Simulation summary

Formula & Symmetry & System & Functional & Remark & Result \\
\hline
Mo6PtNi & P4/mmm & - & r2SCAN+SOC & - & density of states within about 0.4 eV of the Fermi level 0.852 states/eV per atom \\
ordered MoS$_{0.5}$Te$_{0.25}$Se$_{1.25}$ & Pm & - & r2SCAN+rVV10+SOC & - & hole mass (harmonic mean over directions) 0.997 m_e; energy of mixing from Mo2STe3 and Mo2SSe3 in the Pmn21 structure 7.792 meV/atom \\
Rh$_{3}$Ti$_{2}$ & - & (001) slab, about 8 Å thick, with Co for the outermost Rh & DFT-r2SCAN & doubtful & density of states within about 0.2 eV of the Fermi level 0.475 states/eV per atom; spin polarisation near the Fermi level 27.80 %; largest spin moment on one atom 1.452 μB \\
F$_{3}$O$_{3}$V$_{2}$ & P1 & Mo-on-vanadium substitution (Mo$_\text{V}$) (site 1 of 4), 1 in 12 & r2SCAN+rVV10 & - & net spin moment of the cell 7 μB; largest spin moment on one atom 0.771 μB \\
Ag$_{2}$Si$_{2}$Sr & I4/mmm & Y-on-Sr substitution (Y$_\text{Sr}$), 1 in 5 & DFT-r2SCAN & - & density of states within about 0.4 eV of the Fermi level 0.283 states/eV per atom \\
AsLi$_{9}$Sb$_{2}$ & Immm & - & DFT-r2SCAN & - & hole mass (harmonic mean over directions) 0.321 m_e; highest zone-centre vibration of the computed cell 433.4 cm⁻¹; energy of mixing from Li3Sb and Li3As in the Fm-3m structure 5.297 meV/atom \\
Ga$_{3}$NPSb & C2 & Te-on-Sb substitution (Te$_\text{Sb}$), 1 in 5 & DFT-HSE06 & - & substitution energy -0.36 eV \\
MnAl6 & Cmcm & Au substituting for Al (site 1 of 3), 1 in 24 & DFT-PBEsol & - & density of states within about 0.4 eV of the Fermi level 0.427 states/eV per atom \\
As$_{2}$CaCu$_{2}$ & P$\bar{3}$m1 & - & DFT (LDA) & - & calculated band gap 0.00 eV \\
Sb6SeTe8 & C2/m & sheet, 2 layers & rVV10 & - & electron affinity 4.68 eV \\
Br$_{6}$Ca$_{2}$Pb & P$\bar{3}$1m & - & SG4 & - & hole mass (harmonic mean over directions) 0.692 m_e \\
Cr3Si-type AlNb$_{3}$ & - & Ru-on-Nb substitution (Ru$_\text{Nb}$), 1 in 24 & DFT-PBEsol & - & density of states within about 0.4 eV of the Fermi level 1.159 states/eV per atom \\
AgCu$_{2}$In$_{8}$Ni & C222 & Cd-on-Cu substitution (Cd$_\text{Cu}$) (next to 8 In and 2 Ni), 1 in 6 & DFT-HSE06 & - & density of states within about 0.4 eV of the Fermi level 0.324 states/eV per atom \\
Bi4Sb2SeTe8 & P3m1 & neutral Bi vacancy (site 2 of 4), 45-atom cell, from the pure elements & r2SCAN+D3(BJ) & - & formation energy 2.47 eV \\
Bi$_{2}$La$_{3}$Te & P$\bar{3}$m1 & neutral Te vacancy (V$_\text{Te}$), 24-atom cell, from the pure elements & DFT-PBEsol & - & formation energy 4.26 eV \\
NiPd$_{3}$Si$_{4}$ & Pm & neutral Ni-on-Pd antisite (Ni$_\text{Pd}$) (site 3 of 3), 32-atom cell & r2SCAN+rVV10 & - & density of states within about 0.4 eV of the Fermi level 0.289 states/eV per atom \\